Relaxed structures from a DFT study of N on O's site next to S on O's site in ZnO (P63mc)

They can include metastable forms and reference structures, such as a clean host or a free molecule. Learned potentials proposed many of the starting structures, and made any amorphous part.

A periodic cell (NO148SZn150, charge +1), relaxed in DD-r2SCAN (23.1% exact exchange):
300
Lattice="16.1289 0 0 -8.0644 13.968 0 0 0 15.5288" pbc="T T T"
Zn 6.536 1.815 0.004
Zn -1.766 4.722 0.015
Zn -3.102 12.881 0.002
Zn 4.958 4.628 0.064
Zn 1.329 4.78 0.098
Zn -6.43 12.778 0.084
Zn 3.479 1.252 0.373
O 6.421 7.434 1.949
O 6.474 1.842 1.976
O 0.002 1.883 1.978
O 9.696 1.864 1.957
O 12.911 1.873 1.953
O 4.808 4.618 1.978
O 8.034 4.647 1.956
O -1.661 4.679 1.982
O 1.56 4.669 2.031
O 11.258 4.668 1.963
O -0.017 7.448 1.962
O 3.214 7.435 1.963
O -3.259 7.466 1.964
O 9.648 7.459 1.959
O -1.618 10.23 1.963
O 1.618 10.233 1.959
O 4.842 10.242 1.96
O -4.855 10.262 1.959
O 8.055 10.255 1.952
O -3.208 13.024 1.969
O 0.016 13.023 1.959
O 3.241 13.035 1.963
O 6.462 13.046 1.964
O -6.443 13.056 1.969
O 3.29 1.765 2.186
Zn 8.109 0.914 2.583
Zn 11.308 0.93 2.577
Zn 14.513 0.942 2.58
Zn -0.07 3.737 2.624
Zn 3.177 3.697 2.585
Zn 6.45 3.699 2.609
Zn 9.657 3.722 2.582
Zn 12.861 3.728 2.589
Zn -1.643 6.543 2.59
Zn 1.594 6.545 2.62
Zn 4.817 6.505 2.595
Zn 8.043 6.513 2.576
Zn 11.262 6.527 2.585
Zn -3.24 9.321 2.591
Zn 0.005 9.311 2.585
Zn 3.232 9.307 2.577
Zn 6.447 9.3 2.578
Zn 9.664 9.316 2.586
Zn -4.816 12.105 2.62
Zn -1.578 12.081 2.594
Zn 1.635 12.095 2.581
Zn 4.85 12.103 2.584
Zn 8.046 12.101 2.607
Zn 1.563 0.941 2.658
Zn 4.964 0.868 2.736
O 8.082 0.922 4.549
O 11.297 0.928 4.546
O 14.51 0.928 4.548
O 9.663 3.723 4.549
O 8.054 6.518 4.543
O 0.002 9.314 4.55
O 3.232 9.31 4.545
O 6.453 9.307 4.545
O 1.623 12.1 4.549
O 1.597 0.921 4.607
O -0.026 3.729 4.581
O 3.212 3.717 4.56
O 6.446 3.718 4.565
O 12.882 3.726 4.554
O -1.631 6.533 4.555
O 1.605 6.527 4.577
O 4.833 6.507 4.554
O 11.273 6.524 4.552
O -3.236 9.322 4.557
O 9.669 9.318 4.552
O -4.838 12.105 4.568
O -1.603 12.097 4.556
O 4.849 12.103 4.552
O 8.067 12.104 4.56
O 4.874 0.905 4.663
Zn -0.024 1.865 5.188
Zn 3.23 1.855 5.179
Zn 6.499 1.865 5.206
Zn 9.692 1.861 5.172
Zn 12.901 1.864 5.173
Zn 4.827 4.646 5.176
Zn -1.646 4.672 5.173
Zn 1.599 4.657 5.171
Zn 8.061 4.662 5.175
Zn 11.272 4.662 5.172
Zn 6.445 7.448 5.172
Zn -3.246 7.457 5.175
Zn -0.017 7.456 5.176
Zn 3.227 7.454 5.173
Zn 9.661 7.454 5.173
Zn -4.85 10.238 5.192
Zn -1.612 10.233 5.179
Zn 1.619 10.239 5.169
Zn 4.842 10.242 5.171
Zn 8.056 10.24 5.187
Zn -6.454 13.021 5.204
Zn -3.214 12.991 5.219
Zn 0.014 13.029 5.176
Zn 3.234 13.035 5.168
Zn 6.452 13.04 5.184
O -0.012 1.863 7.145
O 9.688 1.862 7.14
O 12.905 1.865 7.139
O -1.636 4.669 7.137
O 1.605 4.66 7.141
O 4.843 4.656 7.145
O 8.066 4.662 7.141
O 11.279 4.662 7.139
O -3.241 7.458 7.142
O -0.014 7.455 7.138
O 3.229 7.456 7.136
O 6.452 7.455 7.139
O 9.666 7.457 7.141
O -1.613 10.238 7.144
O 1.617 10.241 7.137
O 4.843 10.244 7.14
O 0.009 13.032 7.143
O 3.235 13.037 7.138
O 3.232 1.858 7.154
O 6.483 1.863 7.158
O -4.847 10.246 7.157
O 8.06 10.249 7.154
O -6.45 13.022 7.161
O -3.222 13.004 7.172
O 6.46 13.038 7.151
Zn 1.6 0.926 7.734
Zn 4.864 0.916 7.717
Zn -0.024 3.731 7.73
Zn 3.22 3.73 7.738
Zn 1.607 6.534 7.731
Zn 4.838 6.526 7.748
Zn 8.089 0.922 7.772
Zn 11.299 0.93 7.761
Zn 14.509 0.932 7.771
Zn 6.46 3.725 7.757
Zn 9.674 3.723 7.759
Zn 12.889 3.727 7.757
Zn -1.627 6.528 7.757
Zn 8.06 6.521 7.764
Zn 11.279 6.522 7.758
Zn -3.23 9.316 7.765
Zn 0.004 9.314 7.759
Zn 3.23 9.316 7.76
Zn 6.45 9.313 7.768
Zn 9.67 9.313 7.771
Zn -4.844 12.101 7.799
Zn -1.594 12.094 7.774
Zn 1.626 12.102 7.756
Zn 4.844 12.106 7.761
Zn 8.063 12.107 7.79
O 1.596 0.928 9.699
O 4.889 0.903 9.679
O 8.089 0.923 9.737
O 11.305 0.931 9.73
O 14.518 0.937 9.737
O -0.033 3.729 9.693
O 3.222 3.737 9.717
O 6.464 3.714 9.726
O 9.674 3.723 9.729
O 12.888 3.727 9.725
O -1.625 6.53 9.725
O 1.607 6.549 9.698
O 4.838 6.533 9.719
O 8.057 6.519 9.736
O 11.278 6.525 9.728
O -3.234 9.32 9.735
O 0.006 9.315 9.727
O 3.235 9.315 9.73
O 6.456 9.316 9.74
O 9.673 9.317 9.743
O -1.593 12.096 9.74
O 1.632 12.102 9.725
O 4.853 12.108 9.732
O -4.845 12.118 9.77
O 8.076 12.117 9.764
Zn 3.254 1.824 10.194
Zn 1.572 4.679 10.249
Zn 6.469 1.849 10.339
Zn 0.005 1.879 10.336
Zn 9.695 1.862 10.348
Zn -1.631 4.666 10.334
Zn 4.859 4.667 10.283
Zn 8.069 4.655 10.346
Zn 11.283 4.662 10.341
Zn -3.238 7.454 10.343
Zn -0.009 7.453 10.339
Zn 3.22 7.453 10.339
Zn 6.448 7.454 10.35
Zn 9.669 7.452 10.349
Zn -1.609 10.233 10.342
Zn 1.619 10.242 10.342
Zn 4.84 10.249 10.347
Zn -3.204 13.032 10.344
Zn 0.022 13.029 10.345
Zn 3.238 13.039 10.344
Zn 12.91 1.87 10.353
Zn -4.843 10.246 10.356
Zn 8.064 10.25 10.356
Zn -6.45 13.067 10.384
Zn 6.453 13.051 10.356
O 3.315 1.805 12.135
O 1.565 4.682 12.213
O 6.479 1.844 12.315
O 0.031 1.897 12.303
O 9.703 1.859 12.318
O 12.929 1.87 12.326
O -1.644 4.678 12.299
O 4.851 4.653 12.269
O 8.055 4.652 12.319
O 11.272 4.666 12.311
O -0.013 7.448 12.31
O 3.219 7.438 12.317
O 6.434 7.446 12.327
O -3.251 7.46 12.314
O 9.656 7.458 12.323
O -1.608 10.226 12.311
O 1.625 10.236 12.313
O 4.84 10.249 12.32
O -4.849 10.258 12.333
O 8.061 10.265 12.334
O -3.195 13.015 12.319
O 0.031 13.026 12.315
O 3.247 13.038 12.315
O 6.464 13.062 12.331
O -6.436 13.108 12.38
Zn 3.204 3.694 12.576
Zn 4.86 0.917 12.921
Zn 8.096 0.918 12.927
Zn 11.318 0.931 12.93
Zn 1.694 1.03 12.934
Zn 14.559 0.964 12.934
Zn 6.447 3.703 12.905
Zn 9.673 3.72 12.923
Zn 12.887 3.737 12.924
Zn -0.025 3.761 12.927
Zn -1.634 6.531 12.925
Zn 1.597 6.508 12.911
Zn 4.824 6.5 12.916
Zn 8.052 6.512 12.928
Zn 11.273 6.523 12.929
Zn -3.228 9.319 12.922
Zn 0.011 9.307 12.92
Zn 3.233 9.304 12.928
Zn 6.448 9.314 12.922
Zn 9.67 9.317 12.931
Zn -4.823 12.125 12.91
Zn -1.575 12.087 12.911
Zn 1.643 12.097 12.929
Zn 4.856 12.113 12.932
Zn 8.076 12.135 12.914
N 1.905 1.656 14.833
S 2.796 3.239 14.802
O 5.003 0.771 14.899
O 8.132 0.902 14.901
O 11.342 0.924 14.903
O 14.604 0.969 14.918
O 6.452 3.671 14.891
O 9.653 3.711 14.896
O 12.826 3.728 14.895
O -0.193 3.829 14.893
O 4.791 6.42 14.905
O 1.575 6.541 14.895
O 8.028 6.504 14.905
O 11.25 6.531 14.904
O -1.661 6.567 14.901
O -3.227 9.325 14.898
O 0.028 9.307 14.891
O 3.246 9.283 14.903
O 6.434 9.285 14.899
O 9.659 9.325 14.909
O -1.517 12.033 14.885
O -4.804 12.108 14.909
O 1.668 12.086 14.9
O 4.879 12.108 14.907
O 8.077 12.123 14.904
Zn 9.731 1.853 15.514
Zn 12.948 1.875 15.51
Zn 0.056 1.977 15.523
Zn 8.064 4.642 15.515
Zn 11.237 4.669 15.523
Zn 3.204 7.43 15.524
Zn 6.409 7.426 15.509
Zn -3.276 7.468 15.524
Zn -0.042 7.471 15.52
Zn 9.636 7.453 15.518
Zn -4.837 10.206 15.521
Zn -1.585 10.19 15.524
Zn 1.637 10.229 15.517
Zn 4.836 10.248 15.52
Zn 8.026 10.221 15.514
Zn 0.061 13.011 15.516
Zn 3.26 13.035 15.522
Zn 6.46 13.078 15.526

A periodic cell (NO148SZn150, net moment 1 μB), relaxed in DD-r2SCAN (23.1% exact exchange):
300
Lattice="16.1289 0 0 -8.0644 13.968 0 0 0 15.5288" pbc="T T T"
Zn -1.628 4.659 0.001
Zn 4.852 4.659 0.001
Zn -3.225 7.436 0.004
Zn 0.003 7.441 -0.001
Zn 3.221 7.441 -0.001
Zn 6.449 7.436 0.004
Zn -4.832 10.195 0.04
Zn -1.606 10.233 0.003
Zn 1.612 10.237 0.001
Zn 4.831 10.233 0.003
Zn 8.056 10.195 0.04
Zn -6.452 13.019 0.013
Zn -3.192 13.04 0.027
Zn 0.01 13.038 0.001
Zn 3.215 13.038 0.001
Zn 6.416 13.04 0.027
O -0.01 1.857 1.944
O 3.235 1.857 1.944
O 6.46 1.864 1.96
O 9.677 1.862 1.967
O 12.894 1.864 1.96
O -1.619 4.653 1.968
O 1.612 4.65 1.959
O 4.843 4.653 1.968
O 8.065 4.654 1.965
O 11.288 4.654 1.965
O -3.224 7.438 1.972
O 0 7.443 1.969
O 3.224 7.443 1.969
O 6.449 7.438 1.972
O 9.677 7.438 1.965
O -4.833 10.215 2.003
O -1.608 10.235 1.972
O 1.612 10.24 1.97
O 4.832 10.235 1.972
O 8.058 10.215 2.003
O -6.452 13.002 2
O -3.212 13.034 1.992
O 0.005 13.036 1.97
O 3.22 13.036 1.97
O 6.436 13.034 1.992
Zn 1.612 0.917 2.546
Zn 4.848 0.934 2.578
Zn 8.067 0.93 2.586
Zn 11.287 0.93 2.586
Zn 14.506 0.934 2.578
Zn -0.001 3.718 2.565
Zn 3.226 3.718 2.565
Zn 6.456 3.722 2.584
Zn 9.677 3.724 2.583
Zn 12.898 3.722 2.584
Zn -1.61 6.512 2.589
Zn 1.612 6.51 2.581
Zn 4.835 6.512 2.589
Zn 8.064 6.513 2.589
Zn 11.289 6.513 2.589
Zn -3.211 9.296 2.598
Zn 0.004 9.304 2.589
Zn 3.221 9.304 2.589
Zn 6.435 9.296 2.598
Zn 9.677 9.292 2.602
Zn -4.828 12.09 2.585
Zn -1.599 12.096 2.591
Zn 1.612 12.101 2.589
Zn 4.824 12.096 2.591
Zn 8.052 12.09 2.585
O 1.612 0.934 4.529
O 4.846 0.935 4.544
O 14.508 0.935 4.544
O -0.002 3.729 4.536
O 3.226 3.729 4.536
O 8.065 0.931 4.555
O 11.288 0.931 4.555
O 6.453 3.724 4.553
O 9.677 3.725 4.554
O 12.9 3.724 4.553
O -1.612 6.517 4.557
O 1.612 6.518 4.551
O 4.837 6.517 4.557
O 8.064 6.517 4.558
O 11.289 6.517 4.558
O -3.216 9.304 4.564
O 0.002 9.309 4.558
O 3.223 9.309 4.558
O 6.441 9.304 4.564
O 9.677 9.301 4.566
O -4.832 12.1 4.562
O -1.603 12.099 4.558
O 1.612 12.103 4.558
O 4.828 12.099 4.558
O 8.056 12.1 4.562
Zn -0.005 1.865 5.14
Zn 3.229 1.865 5.14
Zn -6.452 13.037 5.143
Zn 6.454 1.864 5.173
Zn 9.677 1.864 5.171
Zn 12.899 1.864 5.173
Zn -1.613 4.653 5.165
Zn 1.612 4.654 5.158
Zn 4.838 4.653 5.165
Zn 8.065 4.655 5.173
Zn 11.289 4.655 5.173
Zn -3.226 7.444 5.178
Zn 0.001 7.447 5.172
Zn 3.223 7.447 5.172
Zn 6.45 7.444 5.178
Zn 9.677 7.442 5.184
Zn -4.836 10.232 5.162
Zn -1.608 10.24 5.179
Zn 1.612 10.242 5.175
Zn 4.833 10.24 5.179
Zn 8.06 10.232 5.162
Zn -3.216 13.04 5.153
Zn 0.003 13.038 5.175
Zn 3.222 13.038 5.175
Zn 6.44 13.04 5.153
O -0.018 1.878 7.109
O 3.243 1.878 7.109
O 6.454 1.866 7.142
O 9.677 1.866 7.14
O 12.9 1.866 7.142
O -1.618 4.662 7.134
O 1.612 4.66 7.128
O 4.843 4.662 7.134
O 8.065 4.66 7.142
O 11.288 4.66 7.142
O -3.228 7.451 7.147
O 0.001 7.452 7.142
O 3.224 7.452 7.142
O 6.453 7.451 7.147
O -4.839 10.231 7.13
O -1.613 10.245 7.148
O 1.612 10.244 7.144
O 4.837 10.245 7.148
O 8.063 10.231 7.13
O -6.452 13.045 7.126
O -3.21 13.048 7.122
O 0.002 13.04 7.144
O 3.222 13.04 7.144
O 6.435 13.048 7.122
O 9.677 7.452 7.152
Zn 1.612 0.966 7.678
Zn -0.003 3.734 7.745
Zn 3.227 3.734 7.745
Zn -4.82 12.1 7.695
Zn 8.045 12.1 7.695
Zn 4.838 0.935 7.753
Zn 8.065 0.934 7.758
Zn 11.288 0.934 7.758
Zn 14.515 0.935 7.753
Zn 6.452 3.728 7.755
Zn 9.677 3.727 7.758
Zn 12.901 3.728 7.755
Zn -1.613 6.522 7.754
Zn 1.612 6.519 7.757
Zn 4.837 6.522 7.754
Zn 8.064 6.52 7.764
Zn 11.289 6.52 7.764
Zn -3.226 9.313 7.763
Zn 0 9.313 7.762
Zn 3.225 9.313 7.762
Zn 6.45 9.313 7.763
Zn 9.677 9.316 7.766
Zn -1.611 12.109 7.759
Zn 1.612 12.106 7.759
Zn 4.836 12.109 7.759
O 1.612 0.997 9.64
O 4.832 0.931 9.727
O 8.064 0.936 9.727
O 11.29 0.936 9.727
O 14.521 0.931 9.727
O -0.004 3.75 9.713
O 3.228 3.75 9.713
O 6.454 3.729 9.724
O 9.677 3.729 9.727
O 12.899 3.729 9.724
O -1.615 6.531 9.723
O 1.612 6.528 9.727
O 4.84 6.531 9.723
O 8.068 6.525 9.733
O 11.285 6.525 9.733
O -3.227 9.321 9.733
O 0 9.317 9.732
O 3.225 9.317 9.732
O 6.452 9.321 9.733
O 9.677 9.331 9.74
O -4.816 12.102 9.662
O -1.611 12.109 9.729
O 1.612 12.107 9.727
O 4.836 12.109 9.729
O 8.041 12.102 9.662
Zn -6.452 13.069 10.108
Zn 0.001 1.883 10.324
Zn 3.224 1.883 10.324
Zn 6.449 1.865 10.341
Zn 9.677 1.867 10.343
Zn 12.905 1.865 10.341
Zn -1.621 4.668 10.334
Zn 1.612 4.665 10.341
Zn 4.845 4.668 10.334
Zn 8.066 4.661 10.345
Zn 11.288 4.661 10.345
Zn -3.23 7.457 10.341
Zn -0.002 7.454 10.343
Zn 3.227 7.454 10.343
Zn 6.454 7.457 10.341
Zn -1.613 10.248 10.348
Zn 1.612 10.248 10.346
Zn 4.838 10.248 10.348
Zn -3.231 13.034 10.348
Zn 0.001 13.042 10.34
Zn 3.224 13.042 10.34
Zn 6.455 13.034 10.348
Zn 9.677 7.464 10.351
Zn -4.836 10.264 10.352
Zn 8.061 10.264 10.352
O 6.459 1.87 12.31
O 9.677 1.872 12.313
O 12.894 1.87 12.31
O -0.063 1.978 12.291
O 3.288 1.978 12.291
O -1.65 4.694 12.303
O 1.612 4.676 12.318
O 4.874 4.694 12.303
O 8.071 4.663 12.315
O 11.282 4.663 12.315
O -3.23 7.441 12.311
O 6.454 7.441 12.311
O -0.001 7.453 12.316
O 3.226 7.453 12.316
O 9.677 7.463 12.323
O -4.802 10.204 12.326
O -1.602 10.239 12.322
O 1.612 10.245 12.318
O 4.826 10.239 12.322
O 8.026 10.204 12.326
O -3.148 13.033 12.319
O 0.024 13.048 12.31
O 3.201 13.048 12.31
O 6.372 13.033 12.319
S -6.452 13.137 12.386
Zn 4.838 0.935 12.915
Zn 8.067 0.938 12.929
Zn 11.286 0.938 12.929
Zn 14.515 0.935 12.915
Zn 6.461 3.729 12.927
Zn 9.677 3.728 12.933
Zn 12.892 3.729 12.927
Zn -0.041 3.82 12.941
Zn 3.265 3.82 12.941
Zn -1.619 6.538 12.939
Zn 1.612 6.537 12.938
Zn 4.843 6.538 12.939
Zn 8.07 6.522 12.932
Zn 11.284 6.522 12.932
Zn -3.195 9.28 12.946
Zn 0.008 9.31 12.94
Zn 3.217 9.31 12.94
Zn 6.419 9.28 12.946
Zn 9.677 9.329 12.941
Zn -1.552 12.099 12.945
Zn 1.612 12.104 12.939
Zn 4.777 12.099 12.945
Zn 1.612 1.329 13.026
Zn -4.633 12.002 13.055
Zn 7.857 12.002 13.055
O 4.894 0.916 14.889
O 8.078 0.925 14.9
O 11.275 0.925 14.9
O 14.459 0.916 14.889
O -0.02 3.729 14.908
O 3.244 3.729 14.908
O 6.459 3.728 14.9
O 9.677 3.725 14.906
O 12.895 3.728 14.9
O -1.611 6.518 14.908
O 1.612 6.505 14.908
O 4.836 6.518 14.908
O 8.062 6.517 14.905
O 11.291 6.517 14.905
O -3.214 9.296 14.916
O 0.004 9.302 14.91
O 3.22 9.302 14.91
O 6.439 9.295 14.916
O 9.677 9.305 14.916
O -1.594 12.093 14.915
O 1.612 12.095 14.909
O 4.819 12.093 14.915
N 1.612 0.939 14.977
O -4.791 12.06 15.004
O 8.016 12.06 15.004
Zn -0.063 1.839 15.494
Zn 3.288 1.839 15.494
Zn 6.48 1.869 15.517
Zn 9.677 1.866 15.525
Zn 12.873 1.869 15.517
Zn 1.612 4.635 15.518
Zn 8.068 4.658 15.523
Zn 11.286 4.658 15.523
Zn 9.677 7.44 15.523

A periodic cell (NO148SZn150, charge -1), relaxed in DD-r2SCAN (23.1% exact exchange):
300
Lattice="16.1289 0 0 -8.0644 13.968 0 0 0 15.5288" pbc="T T T"
Zn 6.49 1.913 0.005
Zn 9.682 1.869 0.002
Zn 12.881 1.875 0.002
Zn 11.282 4.644 0.004
Zn -1.631 4.657 0.004
Zn 8.066 4.652 0.004
Zn -3.205 7.379 0.009
Zn 9.651 7.379 0.009
Zn 0.058 13.049 0.002
Zn -4.834 9.96 0.099
Zn -6.661 13.217 0.058
Zn -3.036 13.165 0.073
O -0.041 1.893 2.003
O 3.253 1.881 1.994
O 6.473 1.876 1.978
O 9.678 1.866 1.973
O 12.881 1.869 1.975
O -1.631 4.666 1.977
O 1.61 4.667 1.959
O 4.85 4.671 1.969
O 8.069 4.655 1.975
O 11.283 4.654 1.975
O -3.225 7.434 1.98
O 6.452 7.448 1.968
O 9.671 7.43 1.98
O -0.001 7.451 1.964
O 3.227 7.455 1.968
O -4.835 10.173 2.049
O -1.611 10.24 1.968
O 1.615 10.244 1.966
O 4.834 10.243 1.964
O 8.061 10.23 1.971
O 0.017 13.039 1.975
O 3.222 13.04 1.97
O 6.431 13.039 1.969
O -3.177 13.058 2.033
O -6.49 13.036 2.053
Zn 1.605 0.966 2.536
Zn -4.839 12.1 2.515
Zn 8.07 0.931 2.591
Zn 11.284 0.93 2.592
Zn 14.503 0.936 2.575
Zn 4.846 0.962 2.602
Zn -0.005 3.744 2.578
Zn 3.227 3.738 2.562
Zn 6.45 3.734 2.591
Zn 9.675 3.723 2.595
Zn 12.899 3.725 2.591
Zn -1.604 6.518 2.594
Zn 1.614 6.52 2.575
Zn 4.837 6.525 2.585
Zn 8.053 6.512 2.596
Zn 11.289 6.512 2.595
Zn -3.194 9.288 2.62
Zn 0.006 9.31 2.576
Zn 3.226 9.312 2.583
Zn 6.443 9.31 2.577
Zn 9.648 9.289 2.617
Zn -1.583 12.093 2.606
Zn 1.622 12.101 2.591
Zn 4.831 12.103 2.583
Zn 8.035 12.094 2.593
O 1.609 0.945 4.536
O 3.228 3.746 4.543
O 1.613 6.528 4.549
O 0.008 9.309 4.549
O -4.831 12.097 4.521
O 4.851 0.94 4.574
O 8.071 0.932 4.561
O 11.284 0.929 4.563
O 14.499 0.931 4.553
O -0.004 3.744 4.555
O 6.454 3.732 4.561
O 9.675 3.725 4.566
O 12.898 3.728 4.563
O -1.61 6.522 4.563
O 4.838 6.525 4.557
O 8.058 6.516 4.565
O 11.289 6.513 4.565
O -3.212 9.301 4.584
O 3.225 9.313 4.556
O 6.441 9.307 4.55
O 9.666 9.299 4.582
O -1.595 12.098 4.573
O 1.617 12.102 4.561
O 4.828 12.1 4.554
O 8.045 12.095 4.567
Zn -0.008 1.868 5.132
Zn 3.22 1.876 5.131
Zn -4.839 10.247 5.147
Zn -6.449 13.041 5.106
Zn -3.228 13.033 5.139
Zn 6.461 1.87 5.173
Zn 9.678 1.864 5.183
Zn 12.897 1.864 5.173
Zn -1.616 4.658 5.174
Zn 1.614 4.663 5.161
Zn 4.837 4.661 5.169
Zn 8.063 4.656 5.184
Zn 11.288 4.653 5.184
Zn -3.226 7.437 5.183
Zn 9.675 7.437 5.183
Zn 0.004 7.451 5.176
Zn 3.224 7.451 5.173
Zn 6.448 7.451 5.179
Zn -1.599 10.237 5.178
Zn 1.615 10.241 5.177
Zn 4.836 10.243 5.175
Zn 8.05 10.238 5.17
Zn 0.01 13.041 5.178
Zn 3.226 13.037 5.18
Zn 6.439 13.041 5.162
O -0.014 1.871 7.107
O 3.228 1.877 7.103
O 6.465 1.871 7.139
O 12.895 1.866 7.141
O -1.619 4.659 7.142
O 1.613 4.664 7.13
O 4.841 4.662 7.139
O -3.226 7.438 7.149
O 9.676 7.437 7.148
O 0.002 7.451 7.146
O 3.225 7.452 7.144
O 6.449 7.451 7.149
O -4.839 10.236 7.127
O -1.601 10.238 7.142
O 1.614 10.242 7.148
O 4.836 10.243 7.146
O 8.053 10.235 7.134
O -6.454 13.035 7.094
O -3.22 13.035 7.118
O 0.01 13.042 7.145
O 3.225 13.037 7.149
O 6.438 13.04 7.129
O 9.678 1.864 7.152
O 8.065 4.657 7.152
O 11.287 4.654 7.152
Zn 1.61 0.94 7.687
Zn 4.835 0.941 7.711
Zn 14.516 0.934 7.742
Zn 0.002 3.725 7.74
Zn 3.223 3.727 7.746
Zn -3.22 9.308 7.735
Zn 9.67 9.308 7.733
Zn -4.843 12.109 7.715
Zn -1.608 12.105 7.736
Zn 8.059 12.108 7.714
Zn 8.065 0.933 7.769
Zn 11.291 0.931 7.768
Zn 6.447 3.727 7.765
Zn 9.676 3.724 7.77
Zn 12.904 3.724 7.765
Zn -1.609 6.516 7.767
Zn 1.614 6.517 7.765
Zn 4.836 6.519 7.765
Zn 8.059 6.518 7.77
Zn 11.29 6.515 7.771
Zn 0.004 9.309 7.773
Zn 3.226 9.312 7.767
Zn 6.448 9.313 7.772
Zn 1.615 12.104 7.769
Zn 4.84 12.106 7.766
O 1.611 0.953 9.647
O 8.063 0.932 9.736
O 11.289 0.933 9.735
O 14.511 0.929 9.706
O 4.841 0.95 9.675
O 0.001 3.734 9.704
O 3.223 3.733 9.709
O 6.448 3.728 9.732
O 9.677 3.724 9.738
O 12.902 3.724 9.732
O -1.609 6.517 9.734
O 1.614 6.518 9.732
O 4.837 6.52 9.733
O 8.06 6.517 9.737
O 11.289 6.518 9.738
O -3.207 9.3 9.701
O 0.002 9.311 9.741
O 3.227 9.312 9.736
O 6.45 9.313 9.738
O 9.658 9.301 9.699
O -4.836 12.105 9.69
O -1.595 12.096 9.702
O 1.616 12.104 9.737
O 4.838 12.105 9.733
O 8.043 12.097 9.678
Zn -6.478 13.063 10.243
Zn 0.006 1.863 10.316
Zn 3.217 1.858 10.318
Zn 6.44 1.862 10.347
Zn -1.606 4.649 10.348
Zn 1.612 4.648 10.35
Zn -4.84 10.221 10.261
Zn 8.068 10.256 10.348
Zn 6.458 13.042 10.347
Zn -3.207 13.057 10.263
Zn 9.676 1.861 10.356
Zn 12.912 1.859 10.351
Zn 4.829 4.652 10.351
Zn 8.06 4.654 10.352
Zn 11.292 4.654 10.356
Zn -3.222 7.448 10.351
Zn 0.002 7.446 10.356
Zn 3.224 7.448 10.355
Zn 6.448 7.451 10.355
Zn 9.674 7.452 10.351
Zn -1.616 10.246 10.351
Zn 1.614 10.242 10.357
Zn 4.84 10.246 10.356
Zn 0 13.036 10.352
Zn 3.229 13.039 10.353
O -4.838 10.195 12.217
O -6.489 13.056 12.182
O -3.188 13.064 12.22
O -0.019 1.875 12.257
O 3.234 1.858 12.264
O 6.452 1.864 12.312
O 9.676 1.861 12.323
O 12.901 1.862 12.316
O -1.614 4.655 12.311
O 1.614 4.651 12.315
O 4.832 4.656 12.316
O 8.063 4.655 12.318
O 11.288 4.654 12.323
O -3.225 7.444 12.317
O 9.675 7.444 12.318
O 0.003 7.452 12.324
O 3.224 7.45 12.322
O 6.449 7.456 12.323
O -1.623 10.25 12.323
O 1.611 10.241 12.325
O 4.841 10.244 12.324
O 8.077 10.254 12.318
O 0.004 13.037 12.319
O 3.228 13.037 12.319
O 6.453 13.043 12.312
Zn -4.852 12.117 12.65
Zn 4.817 0.931 12.939
Zn 8.056 0.932 12.937
Zn 11.295 0.932 12.937
Zn 14.539 0.943 12.943
Zn 0.003 3.702 12.939
Zn 3.22 3.691 12.945
Zn 6.442 3.723 12.93
Zn 9.674 3.724 12.936
Zn 12.909 3.722 12.934
Zn -1.609 6.511 12.932
Zn 1.614 6.506 12.941
Zn 4.836 6.514 12.938
Zn 8.06 6.518 12.932
Zn 11.29 6.518 12.936
Zn -3.242 9.315 12.936
Zn -0.009 9.315 12.942
Zn 3.228 9.311 12.941
Zn 6.466 9.324 12.94
Zn 9.691 9.319 12.935
Zn -1.629 12.121 12.937
Zn 1.615 12.106 12.935
Zn 4.85 12.113 12.935
Zn 8.093 12.136 12.944
Zn 1.603 0.925 12.998
O 8.08 0.939 14.91
O 11.277 0.932 14.908
N 1.562 1.008 14.907
O 4.907 1.003 14.904
O 14.461 0.952 14.908
O 9.673 3.725 14.909
O 12.886 3.733 14.906
O -0.035 3.786 14.898
O 3.251 3.754 14.907
O 6.464 3.754 14.899
O -1.597 6.507 14.9
O 1.617 6.519 14.909
O 4.84 6.53 14.907
O 8.041 6.497 14.901
O 11.287 6.5 14.912
O -3.18 9.218 14.906
O 9.641 9.216 14.906
O 0 9.313 14.912
O 3.228 9.31 14.91
O 6.452 9.308 14.909
S -4.839 12.053 14.898
O -1.531 12.113 14.908
O 1.639 12.097 14.904
O 4.818 12.1 14.903
O 7.976 12.081 14.906
Zn 3.173 1.828 15.499
Zn 0.002 1.894 15.512
Zn 1.615 4.632 15.505
Zn 4.842 4.664 15.522
Zn 0.005 7.446 15.517
Zn 3.225 7.446 15.521
Zn 6.448 7.453 15.523
Zn -1.626 10.249 15.516
Zn 1.615 10.239 15.52
Zn 4.844 10.244 15.517
Zn 8.08 10.244 15.52
Zn 3.232 13.043 15.526
Zn 6.413 13.065 15.517
